Q: What does GAM give for MnCo2Pd3Ni9 (Cm, monoclinic)?
A: The density of states N(E) averaged over approximately E_F ± 0.4 eV is 1.267 states/eV per atom, the near-E_F spin polarization is -71.58 % and the maximum local spin moment is 3.468 Bohr magnetons.

Q: What does PBEsol give for Y6SbTe3S2 (C2/m, monoclinic)?
A: The bulk modulus K is 74 GPa.

Q: What does PBEsol give for Ru3ZnSi2 (P4/mmm, tetragonal)?
A: The average volume per atom is 12.6 A^3/atom.

Task: estimate the SevenNet-l3i5+D3(BJ) (machine-learned potential) result for Ti3Sn12S15P2Se13 (Cm, monoclinic) (closely spaced impurity pair).
Answer: energy change ΔE on forming the pair from isolated defects 0.127 eV

Task: estimate the PBEsol result for a Ba substitutional on Gd (Ba_Gd) in gadolinium sesquicarbide (Gd2C3) (I-43d, cubic) (12.5% Ba-doped).
Answer: density of states N(E) averaged over approximately E_F ± 0.4 eV 0.554 states/eV per atom, near-E_F spin polarization -34.47 %, net magnetic moment of the simulation cell (spin only) 49.38 Bohr magnetons and maximum local spin moment 6.915 Bohr magnetons

Q: What does PET-OMat-S (machine-learned potential) give for an In substitutional on Ge (In_Ge) (site 5 of 5) in SnGe5 (P2_1, monoclinic) (substituted fraction x = 1/20)?
A: The energy of substitution is 0.31 eV.

Task: estimate the r2SCAN result for a neutral vacancy on the O sublattice (V_O) (site 4 of 8) in MgZn7O8 (R3m, rhombohedral) (48-atom supercell).
Answer: calculated max. energy gap near E_F 1.374 eV and calculated energy gap between occupied and unoccupied states 1.374 eV

Q: What does HSE06 give for Ti4CuAg5 (Amm2, orthorhombic) (remark: doubtful: the cell and its end members may not have kept one structure)?
A: The mixing energy relative to Ti2Cu3 and Ti2Ag3 in the I4/mmm structure is 27.18 meV/atom.

Q: What does HSE06 give for a neutral vacancy on the Te sublattice (V_Te) in a sheet of Zr2Se3Te (36-atom supercell)?
A: The calculated max. energy gap near E_F is 1.049 eV and the calculated energy gap between occupied and unoccupied states is 0.000 eV.

Task: estimate the r2SCAN result for a S substitutional on O (S_O) in AuO (P2_1/c, monoclinic) (substituted fraction x = 1/16).
Answer: calculated max. energy gap near E_F 0.322 eV and calculated energy gap between occupied and unoccupied states 0.322 eV

Q: What does r2SCAN give for Hf2FePdSb2 (I-42d, tetragonal)?
A: The bulk modulus K is 144 GPa.

Task: estimate the PET-OMat-S (machine-learned potential) result for Mo substituting for Fe in FeCo2Ga (Fm-3m) (1 in 8).
Answer: energy of substitution 0.83 eV